First-principles data

rev-vdW-DF2//r²SCAN+rVV10 run on bare Ru(0001), bis(ethylcyclopentadienyl)ruthenium adsorbed on a full inhibitor layer of (diethylamino)trimethylsilane (bound by SiMe3(NEt2) → SiC7H18N* + ½ H2; 1.9 per nm²), less one molecule per cell,, 1.57 nm² cell (remark: not checked against measurements; the inhibitors move aside, over an unknown barrier) finished: E_ads of the molecule (negative = bound) = -2.11 eV
transition-state theory on optB88-vdW//r²SCAN+rVV10 run on bare Cu(111), reaction Ru(PhEt)(Et-chd) → Ru(PhEt)* + Et-chd* (Ru(PhEt)(Et-chd) = (1-ethyl-1,4-cyclohexadiene)(ethylbenzene)ruthenium) at a full inhibitor layer of acetylacetone (enol) (bound by Hacac → C5H7O2* + ½ H2; 2.7 per nm²), less one molecule per cell,, 1.48 nm² cell, gas at 10 Pa (remark: not checked against measurements; from a constrained structure, not a true saddle; the inhibitors move aside, over an unknown barrier; the top may be a constrained point on the way into the layer; with estimated vibrations) finished: common logarithm of the forward reaction rate coefficient (per second, from the adsorbed state) at 250 °C = 3.6
rev-vdW-DF2//r²SCAN+rVV10 run on amorphous SiO2 surface bearing 4.1 OH groups per nm², tricarbonyl(trimethylenemethane)ruthenium adsorbed on a full inhibitor layer of octylphosphonic acid (bound by OctPO3H2 + OH* → PC8H18O3* + H2O; 4.1 per nm²), less one molecule per cell,, 1.45 nm² periodic slab model (remark: not checked against measurements; one patch of a glass that a learned potential made; the reference layer relaxed to a lower form; the slab has a lower form) finished: E_ads of the molecule (negative = bound) = -0.52 eV
optB88-vdW//r²SCAN+rVV10 run on (-111) facet of monoclinic HfO2 bearing 2.3 terminal and 2.3 bridging hydroxyl (OH) groups per square nanometer, bis(ethylcyclopentadienyl)ruthenium adsorbed on a full inhibitor layer of aniline (bound by aniline + OH* → C6H6N* + H2O; 4.6 per nm²), 1.31 nm² periodic slab model (remark: not checked against measurements) finished: E_ads of the molecule (negative = bound) = -0.79 eV
rev-vdW-DF2//r²SCAN+rVV10 run on clean TiN (100) facet, reaction [C6H6N]* + W(CO)6 → [C6H6N]W(CO)5* + CO at a full inhibitor layer of aniline (bound by aniline → C6H6N* + ½ H2; 4.5 per nm²), 1.78 nm² periodic slab model (remark: not checked against measurements; from a constrained structure, not a true saddle) finished: apparent barrier (transition state vs. separated reactants) = 5.45 eV
transition-state theory on optB88-vdW//r²SCAN+rVV10 run on clean W(110) surface, reaction Ta(NtBu)(NMe2)3 → Ta(NtBu)(NMe2)2* + NMe2* (Ta(NtBu)(NMe2)3 = (tert-butylimido)tris(dimethylamido)tantalum) at a full inhibitor layer of aniline (bound by aniline → C6H6N* + ½ H2; 2.7 per nm²), less one molecule per cell,, 1.48 nm² periodic slab, gas held at 10 Pa (remark: not checked against measurements; its electronic state is in doubt; with estimated vibrations) finished: common logarithm of the forward reaction rate coefficient (per second, from the adsorbed state) at 250 °C = -0.7